{"formula": "As8 Ga7 In1(110)", "sg": "F-43m, cubic", "xc": "band alignment (HSE06, as a correction to r2SCAN+rVV10)", "margin for making hydrogen at pH 7 by HSE06 [eV]": -0.09, "margin for making oxygen at pH 7 by HSE06 [eV]": 0.00, "limiting margin for splitting neutral water by HSE06 at the most stable face [eV]": -0.09}